Computed values

* NbZr$_{3}$N$_{3}$ (Cmcm): PBEsol θ$_{D}$ from elastic constants 544.4 K
* Ga5P2Sb3 (Imm2): PET-OMAD-S (machine-learned potential) θ$_{D}$ from elastic constants 286.8 K
* Ba$_{4}$SbTe$_{2}$Cl (I4/mmm): PBEsol θ$_{D}$ from elastic constants 176.7 K
* Ga$_{2}$AuPt (Pmc2$_{1}$): PBEsol θ$_{D}$ from elastic constants 230.7 K
* Cu$_{9}$Ag (Cmmm): PBEsol θ$_{D}$ from elastic constants 352.1 K
* Sc$_{4}$P$_{3}$S (Cmmm): r2SCAN θ$_{D}$ from elastic constants 580.3 K
* HgZnSeTe (Pmn21): LDA θ$_{D}$ from elastic constants 186.7 K
* Sc$_{3}$AsTe (P2$_{1}$/m): PBEsol θ$_{D}$ from elastic constants 334.6 K
* W2MoGe3Si3 (I4mm): r2SCAN θ$_{D}$ from elastic constants 571.6 K
* NaHf3O6 (Cm): SevenNet-0 (machine-learned potential) θ$_{D}$ from elastic constants 317.6 K
* In2GaAl2Sb5 (I-4m2): PBEsol θ$_{D}$ from elastic constants 234.8 K
* NbTi$_{2}$Ge$_{6}$ (C222): PBEsol θ$_{D}$ from elastic constants 504.1 K
* Al$_{3}$GaInSb$_{5}$ (Cm): PET-OMat-S+D3(BJ) (machine-learned potential) θ$_{D}$ from elastic constants 246.5 K
* PtSnS$_{2}$Te$_{2}$ (Imm2): PBEsol θ$_{D}$ from elastic constants 188.1 K
* LaSbO4 (C2/c): PBEsol θ$_{D}$ from elastic constants 430.5 K
* GaCrAg$_{2}$F$_{8}$ (Cmmm): PBEsol θ$_{D}$ from elastic constants 211.8 K
* Sn$_{2}$Si$_{7}$C (R3m): PBEsol θ$_{D}$ from elastic constants 442.4 K
* ZnMoZrHf (P4mm): PBEsol θ$_{D}$ from elastic constants 271.2 K
* Ga$_{2}$Pd$_{3}$Mg$_{3}$ (Cmcm): PBEsol θ$_{D}$ from elastic constants 241.4 K
* Pt$_{4}$La (I4/mmm): PBEsol θ$_{D}$ from elastic constants 157.7 K
* TaTiCo4Al10 (C2/m): EAM (force field) θ$_{D}$ from elastic constants 397.4 K
* Sn$_{4}$Cu (Ccce): PET-OMAD-S (machine-learned potential) θ$_{D}$ from elastic constants 143.1 K
* ZnMgSrBaN (Pmmm): PBEsol θ$_{D}$ from elastic constants 268.4 K
* Al$_{6}$CuNi$_{2}$Rh$_{3}$ (C2/m): PBEsol θ$_{D}$ from elastic constants 432.8 K
* Y2Sc2AlN5 (C2/m): PBEsol θ$_{D}$ from elastic constants 719.2 K
* AuCs$_{5}$AsP (R3m): HSE06 θ$_{D}$ from elastic constants 107.0 K
* NiSrH$_{6}$ (R$\bar{3}$m): PBEsol θ$_{D}$ from elastic constants 429.7 K
* BeGeN$_{2}$ (I$\bar{4}$2d): PBEsol θ$_{D}$ from elastic constants 850.9 K
* Sn$_{3}$Pd$_{2}$Ni$_{6}$Sb (Pmm2): r2SCAN θ$_{D}$ from elastic constants 293.0 K
* In$_{4}$Rh$_{8}$Ca$_{3}$Ba (R$\bar{3}$m): SevenNet-l3i5 (machine-learned potential) θ$_{D}$ from elastic constants 188.7 K
* Ni$_{2}$RhNb (Pmmn): PBEsol θ$_{D}$ from elastic constants 446.5 K
* Rb2KAt3 (P-3m1): PBEsol θ$_{D}$ from elastic constants 91.86 K